First-principles data

## low cristobalite (SiO2), (001) slab, slab thickness = 8.8 Å
optB88-vdW results
remark: doubtful: it includes the strain energy of another functional's geometry
γ_surf: 1.97 J/m2
observed: SiO2 (phase not stated): mean surface energy = 0.287 J/m²

## PdNiSn (P21/m), (100) surface, 7.7 Å film
r²SCAN results
⟨dNN⟩: 2.582 Å
slab thickness between the outermost nuclei: 6.396 Å
min. internuclear distance: 2.509 Å

## HgCdMg2SeTe3 (No. 6)
r²SCAN results
average volume per atom: 32.7 A^3/atom

## SbSeCl, substitutional bromine on the chlorine site (Br_Cl) in a sheet, 1 out of 12
r²SCAN results
remark: doubtful
electron affinity χ: 4.46 eV

## GeSi4(001) (No. 141), H-capped slab of thickness 13.7 Å
r²SCAN results
electron affinity χ: 3.87 eV

## α-SrSiO3, substitutional silver on the strontium site (Ag_Sr) (site 2 of 2), 1 out of 6
HSE06 results
theoretical maximum bandgap in the neighbourhood of the Fermi energy: 3.640 eV
theoretical occupied-unoccupied gap: 2.217 eV
net spin magnetic moment per cell: 1 Bohr magnetons
largest local spin magnetic moment μ_spin: 0.553 Bohr magnetons

## stannite CdCu2SiTe4 (No. 121), substitutional bismuth on the tellurium site (Bi_Te), 1 out of 16
HSE06 results
remark: doubtful: it includes the strain energy of another functional's geometry
ΔE_sub: 1.65 eV

## MoZr5Hf2C4N4 (No. 8), large pair separation
PBEsol results
remark: doubtful: the reference from which the result counts may be unsound
pair interaction energy E_int (negative values indicate attraction): 0.536 eV

## Ca2AuZn4Si3 (P-4m2), neutral Si vacancy (8-fold site), 30-atom cell
PBEsol results
electronic density of states near the Fermi level (within about 0.4 eV): 0.317 states/eV per atom

## InCd5Pd2 (No. 156)
PBEsol results
remark: doubtful: the cell and its end members may not have kept one structure
mixing enthalpy with respect to Cmcm PdIn3 and Cmcm PdCd3: -13.52 meV atom⁻¹

## GaZn3Au4Sr2 (No. 21), substitutional cobalt on the zinc site (Co_Zn) (4-fold site), 1 out of 9
PBEsol results
a: 6.361 Å
lattice constant b: 6.395 Å
c-axis length: 10.13 Å
mean dopant-site bond length (CN = 4): 2.567 Å
relative change in volume per atom: -1.015 %

## Cd2Mg2SeTe3 (No. 160), substitutional indium on the cadmium site (In_Cd) (next to 4 Te), 1 out of 8
WC results
remark: doubtful: it includes the strain energy of another functional's geometry
ΔE_sub: 0.71 eV

## NiDy2BaO5 (No. 71)
PBEsol results
total magnetic moment per atom: 1.23 μB/atom

## CuNiSbS3 (P212121)
r2SCAN+rVV10 results
ΔHf: -0.46 eV/atom

## Fe2IrRh6 (C2/m)
r2SCAN+rVV10 results
remark: doubtful: it includes the strain energy of another functional's geometry
ΔHf: -0.04 eV/atom

## Ba2CaReO6 (I4/m)
r²SCAN results
electronic density of states near the Fermi level (within about 0.4 eV): 0.473 states/eV per atom